Compound & Symmetry & Case & Theory & Remark & Result & experimental value \\
\hline
CaAs2P & P-1 & - & r²SCAN+rVV10 & - & modulus of elasticity in shear 29 GPa; Young's modulus (Y) 74 GPa & - \\
In$_2$CuAsTe$_2$ & I$\bar{4}$m2, tetragonal & - & r²SCAN+rVV10 & no self-trapped carrier was found & hole self-trapping energy 0.00 eV & - \\
GaFeNiO$_4$ & Imma, orthorhombic & transition: Curie & r²SCAN & - & ΔE (magnetically ordered → spin-disordered) 68 meV per spin; fraction of the local moment magnitude retained in the spin-disordered state 102 %; pressure change ΔP induced by magnetic disorder 0.9 GPa & - \\
SrMn$_2$P$_2$O$_8$ & P$\bar{1}$, triclinic & - & r²SCAN+U & - & net magnetic moment μ 0.00 μB/atom & - \\
IrAsSe & P213 & - & r²SCAN & - & mass per unit volume 10.79 g/cm^3; formation energy with respect to competing phases 8 meV atom⁻¹; cohesive energy of the solid 4.78 eV atom⁻¹ & IrAsSe (pyrite type, Pa-3): density 10.97 g/cm³ (298 K, X-ray density) \\
Sn$_2$Pd$_3$P & Cmc2$_1$, orthorhombic & - & r²SCAN, harmonic & - & r2SCAN-calculated lowest optical vibrational frequency at Γ (minus sign for imaginary modes) 30 cm^-1; r2SCAN frequency of the highest-lying Γ phonon before the LO-TO correction 314 cm^-1; softest cell-doubling zone-boundary phonon in r2SCAN (imaginary frequencies given as negative) 38 cm^-1; frequency of the leading phonon instability in r²SCAN (negative, 0 if no mode is unstable) 0 cm^-1; highest frequency in the r²SCAN phonon dispersion 314 cm^-1; centre of gravity of the r²SCAN vibrational density of states 144 cm^-1 & - \\
chalcopyrite CdSiAs$_2$ & I$\bar{4}$2d, tetragonal & - & derived from HSE06, and from the study of doping limits (r²SCAN, against HSE06's band edges) & - & Fermi energy range ΔE$_F$ between the two doping limits 1.74 eV & - \\
Ba16GaAl31O64 & P1 & - & r²SCAN & - & net magnetic moment μ 0.00 μB/atom & - \\
Cu2InGaTe4 & I-4 & - & HSE06+D3 & - & net magnetic moment μ 0.00 μB/atom & - \\
PtMg$_{16}$Sr$_7$O$_{24}$ & Fmm2, orthorhombic & - & PBE0 & - & computed electronic band gap 4.70 eV & - \\
CaCuAs2O7 & P21/c & - & r²SCAN & - & surface energy weighted by Wulff facet area fractions 0.662 J/m²; dominant facet family's share of the equilibrium crystal shape (ECS) area 33 %; flatness of the equilibrium crystal shape 1.25; elongation of the crystal's equilibrium form 1.11; formation energy of a 5 nm nanoparticle -1.626 eV atom⁻¹ & - \\
Cu$_7$Ge(0 1 0) surface & P2$_1$/m, monoclinic & - & r²SCAN & - & workfunction 4.82 eV & - \\